Within optB88-vdW//r²SCAN+rVV10, the reaction O-H* + Ru(EtCp)2 → O-Ru(EtCp)* + EtCpH (Ru(EtCp)2 = bis(ethylcyclopentadienyl)ruthenium) at a full inhibitor layer of hexamethyldisilazane (bound by SiMe3(NHSiMe3) + H* → SiC3H9* + SiC3H11N; 0.7 per nm²) on methylated amorphous SiO2 with 2.8 Si-CH3/nm² and 1.4 OH/nm² (model of SiOCH) (1.45 nm² supercell) (remark: not checked against measurements; one patch of a glass that a learned potential made; the slab may have a lower form) is found to have an energy of the transition state with respect to the separated reactants of 1.31 eV, an activation barrier relative to the adsorbed state of 2.28 eV, a transition-state energy difference between the inhibited and uninhibited surfaces (inhibited − uninhibited, each at its best site) of 0.50 eV, a ΔE_rxn (separated reactants → adsorbed products) of 0.46 eV and a reaction energy between isolated reactants and isolated products of 2.17 eV.
Within optB88-vdW//rev-vdW-DF2, the reaction MoOF4(g) + 3 CO(g) → Mo(s) + 2 CF2O(g) + CO2(g) (remark: this method missed its lab check, putting depositions too far uphill) is found to have a ΔEel for the reaction of 0.99 eV, a reaction free energy at 200 °C with each gas at 1 bar of 2.07 eV, a reaction free energy at 300 °C with each gas at 1 bar of 2.26 eV and a reaction free energy at 400 °C with each gas at 1 bar of 2.45 eV.
Within r²SCAN-D4//ωB97X-D3(BJ), dissociative electron ionisation of isolated Si2HCl5 to SiCl3SiHCl⁺ + Cl + 2e⁻ (cation rearranged) (parent molecule: pentachlorodisilane) (remark: not checked against measurements) is found to have a minimum energy thermochemically required for the reaction at 0 K of 12.07 eV.
Within ωB97X-D3(BJ), gaseous WCl5(NCO)⁺ (doublet, cation of: pentachloro(isocyanato)tungsten) is found to have a Hirshfeld atomic charge of W of 0.65 e, a lowest net atomic charge on Cl from Hirshfeld population analysis of 0.00 e, a most positive Hirshfeld charge on a single Cl atom of 0.08 e, a Hirshfeld charge on the isocyanato ligand of 0.05 e, a W Hirshfeld spin population of 0.01 and a lowest Hirshfeld spin population on a single Cl atom of 0.00.
the gas-phase dissociative electron attachment e⁻ + TiF4(OMe2) → TiF4⁻ + Me2O was studied in B2GP-PLYP-D3(BJ)//ωB97X-D3(BJ) (remark: not checked against measurements), where its minimum energy thermochemically required for the reaction at 0 K equals -0.96 eV.
Within ωB97M-V/C-PCM//B3LYP-D4, the breaking of the boron–oxygen bond of BF2–OSi(OH)3, a molecular model of borosilicate glass, by solvent water (extra explicit H2O: 3, medium: pure water, mechanism: associative) (remark: this method missed its lab check) is found to have a Gibbs free energy barrier at 25 °C (largest rise from the reactants or any preceding minimum) of 37.7 kJ/mol and a log10 of the per-bond transition state theory rate in s⁻¹ at 25 °C in pure H2O of 6.2.
Within ωB97M-V/C-PCM//B3LYP-D4 with no outer waters and a literature proton hydration energy, the aqueous equilibrium [Ru(HO2)2(H2O)4]⁺ ⇌ [Ru(HO2)2(OH)(H2O)3] + H⁺ (ligand, in any protonation state: peroxide) (remark: the same calculation in ωB97M-V/SMD missed its lab check) is found to have a pKa (25 °C) of 6.1.
the gas-phase reaction SnCl3(NHiPr) → SnCl3 + NHiPr was studied in ωB97M-V//PBE0-D3(BJ) (remark: not checked against measurements), where its bond dissociation enthalpy at 298 K equals 279.1 kJ/mol, its free energy change ΔG for the reaction at 298 K, 1 bar equals 221 kJ/mol, its free energy change ΔG for the reaction at 500 K, 1 bar equals 180 kJ/mol and its free energy change ΔG for the reaction at 700 K, 1 bar equals 138 kJ/mol.
benzotriazole adsorbed on Si(100)-(2×1), with one H on each dimer atom (adsorbed without dissociation, 0.85/nm²) was studied in r²SCAN+rVV10, where its closest nonbonded contact between adsorbate C and surface H equals 2.69 Å.
An H atom (neighbours Zn at 1.69 Å (which has 3 O), In at 2.21 Å (5 O); nearest O at 2.69 and 2.71 Å) at an O vacancy holding one H (charge 0; as H on metal; the missing O was bonded to 1 In, 1 Ga and 1 Zn; nearest metals Zn at 1.8 Å, In at 2.4 Å, Ga at 2.8 Å, In at 3.2 Å and Zn at 3.4 Å) in low-density non-crystalline InGaZnO4 (mass density 5.53 g/cm³) was studied in HSE06 on r²SCAN geometries (remark: a learned potential made the glass; it may ionize in a larger cell; this form is never the stable one in HSE06), where its atomic s spin population ρs in the PAW sphere equals 0.006 electrons.
rutile TiO2 codoped with 1 Ca_Ti and 2 Ta_Ti per 16 f.u. (energetically most favorable arrangement found, stress-free (P1), referred to the ideal rutile cell with a ≤ b) was studied in r²SCAN+rVV10 (remark: this method missed its lab check; the rutile cell can't hold a distortion that may lower it; functionals disagree on how polar it is; the cell is polar, so this may be a frozen ferroelectric's response; undoped rutile TiO2 comes out much too soft), where its frequency of the a-polarised soft phonon equals 131 cm⁻¹, its soft-mode frequency (E ∥ b) equals 131 cm⁻¹, its wavenumber of the soft transverse optical phonon polarised along c equals 70 cm⁻¹, its Δε_soft/ε_ion along a equals 0.23, its relative contribution of the soft mode to the lattice dielectric constant along b equals 0.13 and its Δε_soft/ε_ion along c equals 0.10.
the gas-phase silylation reaction CuI + Si2H6 → Cu(SiH3) + SiH3I was studied in ωB97M-V//ωB97X-D3(BJ) (remark: not checked against measurements), where its ΔH of reaction at 298 K equals 27.6 kJ/mol, its reaction Gibbs energy ΔrG at 100 °C and 1 bar equals 25.1 kJ/mol, its reaction Gibbs energy ΔrG at 200 °C and 1 bar equals 24.5 kJ/mol, its reaction Gibbs energy ΔrG at 300 °C and 1 bar equals 23.9 kJ/mol and its reaction Gibbs energy ΔrG at 400 °C and 1 bar equals 23.5 kJ/mol.
Within ωB97M-V//ωB97X-D3(BJ), the gas-phase dissociation YH(vinyl)2⁻ → YH(vinyl)⁻ + C2H3 (remark: not checked against measurements) is found to have an energy of dissociation at 0 K of 3.29 eV.
Within transition-state theory on optB88-vdW//r²SCAN+rVV10, the reaction O-H* + HfCp2Me2 → O-Hf(C5H5)2Me* + CH4 (HfCp2Me2 = bis(cyclopentadienyl)dimethylhafnium) on native oxide of tungsten, modeled as amorphous WO3 with 4.1 OH per nm² (in-plane cell area 1.46 nm², pressure of the gas 10 Pa) (remark: r2SCAN+rVV10 missed its lab check on sticking probabilities; a lower path may exist; one patch of a glass that a learned potential made) is found to have a log10 of the net turnover frequency in s⁻¹ at 150 °C, neglecting competing reactions of 4.1, a log10 of the net turnover frequency in s⁻¹ at 250 °C, neglecting competing reactions of 4.1, a log10 of the net turnover frequency in s⁻¹ at 350 °C, neglecting competing reactions of 4.0 and a log10 of the net turnover frequency in s⁻¹ at 450 °C, neglecting competing reactions of 3.9.
the reaction Si3H8* + Cl* → SiH3SiH2SiH2* + HCl* on Si-terminated tetragonal WSi2(112) was studied in RPBE//rev-vdW-DF2 (remark: not checked against measurements), where its surface reaction energy ΔE, each adsorbate in its own cell equals 0.60 eV.
Within ωB97M-V//PBE0-D3(BJ), gaseous Mn(allyl)2 (remark: a ground state's spin is unsure) is found to have an energy of the sextet relative to the quartet of 3.7 kJ/mol.